monoclinic F₂FeO₄PSr (space group P2₁/c) | r2SCAN+U (remark: without LO-TO splitting) | highest zone-center phonon 1152 cm-1
KIn(C2O4)2·4H2O (space group I41/a) | r2SCAN+rVV10 (remark: without LO-TO splitting) | highest zone-center phonon 3647 cm-1
monoclinic Mg₂O₈Se₃ (space group C2/c) | DFT-r2SCAN (remark: without LO-TO splitting) | highest zone-center phonon 867 cm-1
monoclinic FeO₆RuSr₂ (space group C2/m) | r2SCAN+U (remark: without LO-TO splitting) | highest zone-center phonon 769 cm-1
monoclinic CaCoN₃ (space group C2/m) | DFT-r2SCAN (remark: without LO-TO splitting) | highest zone-center phonon 1962 cm-1
hexagonal NNaSn (space group P6₃mc) | r2SCAN+rVV10 (remark: without LO-TO splitting) | highest zone-center phonon 543 cm-1
tetragonal GaReSi (space group P4/nmm) | DFT-r2SCAN (remark: without LO-TO splitting) | highest zone-center phonon 448 cm-1
monoclinic LiNb₃O₈ (space group P2₁/c) | DFT-r2SCAN (remark: without LO-TO splitting) | highest zone-center phonon 902 cm-1
triclinic B₂O₅Sr₂ (space group P-1) | DFT-r2SCAN (remark: without LO-TO splitting) | highest zone-center phonon 1427 cm-1
orthorhombic EuNaO₄V (space group Cmcm) | DFT-r2SCAN (remark: has imaginary modes; without LO-TO splitting) | highest zone-center phonon 853 cm-1
rhombohedral In₂NiO₆Sn (space group R3) | r2SCAN+U (remark: without LO-TO splitting) | highest zone-center phonon 634 cm-1
hexagonal Co₆Ge₆Mg (space group P6/mmm) | DFT-r2SCAN (remark: has imaginary modes; without LO-TO splitting) | highest zone-center phonon 372 cm-1